{"compound": "clean InP(110)", "system": "reaction Bi(CH3)3(g) → Bi(CH3)2* + CH3* (dissociative adsorption; Bi(CH3)2 goes to the P atom and CH3 to the In atom) at two bonded surface atoms (bare In and bare P), 1.47 nm² cell", "method": "r²SCAN+rVV10", "length of the new Bi-P bond in the product [Å]": 2.64, "length of the new C-In bond in the product [Å]": 2.17}